hafnium zirconium tantalum telluride HfZrTaTe6 [Cm] by LDA (remark: doubtful: it includes the strain energy of another functional's geometry) => alloy formation enthalpy from the C2/m parent compounds Hf2TaTe6 and Zr2TaTe6 0.152 meV atom⁻¹